Calculations on monoclinic Hf₄Se₅S₃ in Pm with optB88-vdW yield a hole mass (harmonic mean over directions) of 0.288 m_e and an energy of mixing from HfS2 and HfSe2 in the R-3m structure of 3.179 meV/atom. Calculations on CsRbK2Ca4Sb4 in I4mm with r2SCAN yield a hole mass (harmonic mean over directions) of 2.546 m_e and an energy of mixing from RbKCa2Sb2 and CsKCa2Sb2 in the P4mm structure of 0.482 meV/atom. With PBEsol, we obtain for Tl2CSe2S in Cc a hole mass (harmonic mean over directions) of 1.103 m_e and an energy of mixing from Tl2CS3 and Tl2CSe3 in the C2/c structure of -3.560 meV/atom. Calculations on Sr2CaBN3 in P4/mmm with LDA (remark: doubtful) yield a hole mass (harmonic mean over directions) of 0.612 m_e. With PBEsol, we obtain for rhombohedral Ga₃InAl₂PAs₅ in R3 a hole mass (harmonic mean over directions) of 0.157 m_e, a median energy of the optical transitions of 3.737 eV and an energy of mixing from In3Ga3PAs5 and Al3Ga3PAs5 in the R3 structure of -0.723 meV/atom. Calculations on orthorhombic AlHg₂KS₄ in I222 with LDA yield a hole mass (harmonic mean over directions) of 1.319 m_e. With SG4, we obtain for rhombohedral BiKSTe in R3m (remark: doubtful) a hole mass (harmonic mean over directions) of 0.358 m_e. Calculations on Cu2GeS3 in Cmc21 with OFR2 (remark: doubtful) yield a hole mass (harmonic mean over directions) of 0.948 m_e. Calculations on a sheet of Ge3AsP2 in C2/m (2 layers) with r2SCAN+D3(BJ) yield a hole mass (harmonic mean over directions) of 1.175 m_e. Calculations on a 2D sheet of monoclinic In₄Se₃S in P2/m (1L) with r2SCAN+D3(BJ) (remark: doubtful) yield a hole mass (harmonic mean over directions) of 4.030 m_e. Calculations on a 2D sheet of rhombohedral ZrSe₂ in R3̄m (1L) with TASK yield a hole mass (harmonic mean over directions) of 0.227 m_e. With vdW-DF-cx, we obtain for monoclinic InMgCsAs₂ in C2/m a hole mass (harmonic mean over directions) of 0.889 m_e. With HLE17, we obtain for MgCd2SSe2 in Imm2 (remark: doubtful) a hole mass (harmonic mean over directions) of 0.536 m_e. Calculations on In2Al3GaAs4Sb2 in P1 with r2SCAN yield a hole mass (harmonic mean over directions) of 0.160 m_e, a shear modulus (Hill average) of 35.38 GPa, a Young's modulus (Hill average) of 89.20 GPa, an energy of mixing from InAl2As2Sb and InGa2As2Sb in the Cm structure of -2.470 meV/atom, a Poisson's ratio (Hill average) of 0.261 and a Vickers hardness (empirical estimate) of 5.342 GPa. With rVV10, we obtain for orthorhombic ScLa₃H₄I₈ in Imm2 a hole mass (harmonic mean over directions) of 2.679 m_e and an energy of mixing from LaHI2 and ScHI2 in the P63/mmc structure of 22.80 meV/atom. With r2SCAN, we obtain for tetragonal ZnAgPO₄ in I4̄ (remark: doubtful) a hole mass (harmonic mean over directions) of 4.244 m_e. Calculations on triclinic Ge₄Se₇O in P1 with r2SCAN yield a hole mass (harmonic mean over directions) of 0.612 m_e and an energy of mixing from GeO2 and GeSe2 in the P41212 structure of 42.42 meV/atom. With r2SCAN, we obtain for a sheet of InSiTe3 a hole mass (harmonic mean over directions) of 0.349 m_e. With r2SCAN+D3(BJ), we obtain for a 2D sheet of monoclinic Bi₂Sb₄SeTe₈ in C2/m (1L) a hole mass (harmonic mean over directions) of 0.416 m_e. With GFN1-xTB (tight binding), we obtain for monoclinic W₃Se₄STe in Cm (remark: doubtful: it relaxed to a cell whose proportions differ from the given one's by over 8%) a hole mass (harmonic mean over directions) of 1.319 m_e and an energy of mixing from W3Se5Te and W3S5Te in the Cm structure of -8.469 meV/atom. Calculations on monoclinic OsK₂Cs₂O₄ in C2/m with PBEsol (remark: doubtful) yield a hole mass (harmonic mean over directions) of 4.298 m_e. Calculations on SrCaMg4O6 in C2 with r2SCAN yield a hole mass (harmonic mean over directions) of 1.020 m_e and an energy of mixing from SrCa5O6 and SrMg5O6 in the C2/m structure of 44.80 meV/atom. Calculations on monoclinic MnKCl₃ in P2₁/m with PBEsol (remark: not the ground state; doubtful) yield a hole mass (harmonic mean over directions) of 1.354 m_e. With PBEsol, we obtain for rhombohedral Sn₃Lu₄GeO₁₄ in R3̄m (remark: doubtful) a hole mass (harmonic mean over directions) of 1.110 m_e. With r2SCAN+D3(BJ)+SOC, we obtain for rhombohedral Ga₂RaBr₆ in R3 (remark: doubtful) a hole mass (harmonic mean over directions) of 2.377 m_e. Calculations on monoclinic SiGeS₄ in P2₁ with HSEsol yield a hole mass (harmonic mean over directions) of 1.460 m_e. With r2SCAN, we obtain for rhombohedral RhCsSeS in R3m (remark: doubtful) a hole mass (harmonic mean over directions) of 1.013 m_e. Calculations on γ-PdCl2 in P21/c with rev-vdW-DF2 yield a hole mass (harmonic mean over directions) of 1.675 m_e. Calculations on a sheet of HfTeSe4 in P2/m (1 layer) with rVV10 yield a hole mass (harmonic mean over directions) of 0.272 m_e. Calculations on In2GaAlO6 in R-3 with LDA yield a hole mass (harmonic mean over directions) of 1.450 m_e. With TASK, we obtain for tetragonal Al₂Sr₃O₆ in I4/mmm a hole mass (harmonic mean over directions) of 1.085 m_e. Calculations on monoclinic AlGaSTe₂ in Cc with PBEsol yield a hole mass (harmonic mean over directions) of 0.411 m_e, a shear modulus (Hill average) of 17.02 GPa, a Young's modulus (Hill average) of 41.77 GPa, a highest zone-centre vibration of the computed cell of 456.2 cm⁻¹, a Poisson's ratio (Hill average) of 0.227 and a longitudinal speed of sound in a polycrystal of 3.262 km/s.